Calculated properties

Ta₅C₂Ge₂Sn [#160] was studied in DFT-LDA, where its density of states within about 0.2 eV of the Fermi level equals 0.714 states/eV per atom.